DFT results

DFT-r2SCAN gives the complex formed by an interstitial H atom and an interstitial H atom (H_{i}–H_{i}) in cadmium telluride (CdTe) (charge 0, atom: Te with 4 Cd at 2.83 to 2.86 Å, 3.3 Å from the defect) a Te Bader charge q (ground state) of -0.59 e and a defect-induced change in the Bader charge on tellurium of 0.01 e.